compound & space group & case & theory & result \\
\hline
orthorhombic VCu$_2$ & Immm, #71 & - & PBEsol & lowest zone-center optical phonon frequency (negative if imaginary) 131.8 cm^-1 \\
tetragonal CdGa$_2$O$_4$ (cadmium gallium oxide) & P-42m, #111 & (001) biaxial strain, ε = +2.4% & PBEsol & lowest zone-center optical phonon frequency (negative if imaginary) 89.61 cm^-1; average high-frequency dielectric constant 4.035; zero-frequency electronic refractive index (directional average) 2.009 \\
monoclinic ZrTeSe$_4$ & C2/m, #12 & - & PET-OMat-S+D3(BJ) (machine-learned potential) & lowest zone-center optical phonon frequency (negative if imaginary) 42.42 cm^-1 \\
OsRuFe2P8 & C2/m & +2% uniaxial strain along [001] & HSE06 & lowest zone-center optical phonon frequency (negative if imaginary) 122.2 cm^-1 \\
rhombohedral Sc$_2$PbHfO$_6$ & R3, #146 & - & vdW-DF3-opt1 & lowest zone-center optical phonon frequency (negative if imaginary) 82.31 cm^-1 \\
tetragonal BaHfPb$_2$O$_6$ & P4mm, #99 & - & PBEsol0 & lowest zone-center optical phonon frequency (negative if imaginary) -98.07 cm^-1 \\
cubic BaLaAuGa & F-43m, #216 & - & PBEsol & lowest zone-center optical phonon frequency (negative if imaginary) 50.04 cm^-1 \\
In2Te5 & I4/m & - & r2SCAN & lowest zone-center optical phonon frequency (negative if imaginary) 45.86 cm^-1; average high-frequency dielectric constant 11.40; zero-frequency electronic refractive index (directional average) 3.377 \\
trigonal GeS (germanium(II) sulfide) & P3m1, #156 & (0001) biaxial strain, ε = -1% & r2SCAN+rVV10 & lowest zone-center optical phonon frequency (negative if imaginary) 249.8 cm^-1 \\
trigonal Ta$_2$Mo$_2$S$_7$Se & P3m1, #156 & - & r2SCAN+rVV10 & lowest zone-center optical phonon frequency (negative if imaginary) 19.94 cm^-1 \\
Ti3Co2Ag3 & P-62m & - & EAM (force field) & lowest zone-center optical phonon frequency (negative if imaginary) 58.00 cm^-1 \\
trigonal KNaTiF$_6$ & P312, #149 & (10-10) biaxial strain, ε = +1% & PBEsol & lowest zone-center optical phonon frequency (negative if imaginary) 62.33 cm^-1; average high-frequency dielectric constant 2.015; zero-frequency electronic refractive index (directional average) 1.419 \\
tetragonal InP (indium monophosphide) & I4/m, #87 & at 2 gigapascals & PBEsol & lowest zone-center optical phonon frequency (negative if imaginary) 42.54 cm^-1 \\
hexagonal BaNi & P6$_3$/mmc, #194 & - & r2SCAN & lowest zone-center optical phonon frequency (negative if imaginary) 41.45 cm^-1 \\
cubic CrRh$_3$ & Pm-3m, #221 & - & rVV10 & lowest zone-center optical phonon frequency (negative if imaginary) 159.0 cm^-1 \\
orthorhombic Rb$_3$AgI$_2$ & Immm, #71 & - & HSE06 & lowest zone-center optical phonon frequency (negative if imaginary) 33.02 cm^-1 \\